DFT results

| Crystal | Symmetry | Method | Remark | Mixing enthalpy with respect to F4̄3m GaP and F4̄3m GaAs [meV per atom] |
|---|---|---|---|---|
| ordered GaAs₀.₂₅P₀.₇₅ | #215 | HSE06 hybrid DFT | doubtful: it includes the strain energy of another functional's geometry | 6.025 |
| CuAu-ordered GaAs₀.₅P₀.₅ | - | HSE06 hybrid DFT | doubtful: it includes the strain energy of another functional's geometry | 7.575 |